Calculated properties

wurtzite ZnO (space group P63mc), Cu on Zn's site next to Na on Zn's site, charge 0, spin 1, about Cs symmetry, nucleus: Cu with 4 O at 1.84 to 1.93 Å, part of the defect and with the most spin
functional: PBEsol on HSE06 geometries
remark: transition-metal guests' couplings missed their lab check; the orbital term is left out, and may be large
anisotropic part (A∥ − A_iso)/2 of the ⁶³Cu hyperfine interaction: -37.9 MHz

the reaction Al(iPr-amd)(C2H5)2* → Al(C2H5)2* + iPr-amd* on Al-terminated Ni2Al3(10-11), iPr-amd: N,N'-diisopropylacetamidinate
functional: optB88-vdW//rev-vdW-DF2
remark: the same calculation in rev-vdW-DF2 missed its lab check; no saddle was found on the path
maximum energy along the proposed reaction path, relative to the adsorbed reactant: 0.77 eV
apparent barrier along the proposed path, referenced to the gas-phase reactant: -1.16 eV

atomic P adsorbed on Mo/Si-terminated tetragonal MoSi2(110)
functional: optB88-vdW//rev-vdW-DF2
remark: the same calculation in rev-vdW-DF2 missed its lab check
formation energy referenced to gas-phase PH3 and H2: -1.68 eV

product complex of the gas-phase protolysis MnCp2 + CH3OH → Mn(CH3O)Cp + CpH, sextet
functional: PW6B95-D3(BJ)//ωB97X-D3(BJ)
remark: not checked against measurements; a ground state's spin is unsure
298 K enthalpy referenced to the isolated reactants: 14.0 kJ/mol

the reaction CH3N* → CH3* + N* on Al/Cu-terminated η2-CuAl(001) (axes b < c < a)
functional: rev-vdW-DF2
remark: not checked against measurements
Δ_rE for separately adsorbed species: -0.18 eV

Al(CH3)2 adsorbed on Al/Ni-terminated NiAl(110) precovered with 5.3 CH3 per nm², 0.94 nm² cell
functional: r2SCAN+rVV10//rev-vdW-DF2
remark: the same calculation in rev-vdW-DF2 missed its lab check on clean surfaces
energy of formation from Al(s), CH4(g) and H2(g): 0.10 eV
shift in adsorption energy vs. the clean surface (positive if weaker): -0.08 eV

amorphous Ga2O3 (a-Ga2O3), O atom (bonded to 3 Ga; 2.85 Å from the defect) at interstitial H (charge -1; as a hydroxyl; nearest metals Ga at 2.5 Å, Ga at 2.6 Å, Ga at 2.9 Å, Ga at 3.2 Å and Ga at 3.2 Å)
functional: r²SCAN
remark: such values missed their lab check; a learned potential made the glass; it may ionize in a larger cell; metals trap two of the electrons
¹⁷O quadrupolar coupling constant C_Q: 4.84 MHz
asymmetry η_Q of the quadrupole coupling tensor: 0.50

reaction Ni(Me-amd)* → Ni* + Me-amd* on Si-terminated NiSi2(111) precovered with 15.6 Si per nm², 1.15 nm² cell, Me-amd: N,N'-dimethylacetamidinate
functional: rev-vdW-DF2
remark: the surface itself rearranges; the layer rearranges into a lower form than its reference
d_TS(Ni-N), breaking bond: 2.68 Å
magnitude of the imaginary frequency at the transition state in the rigid-slab approximation: 90 cm^-1
total net Bader charge of the adsorbed species in the TS geometry: -0.94 e
zero-point vibrational energy correction to the forward reaction barrier: -0.03 eV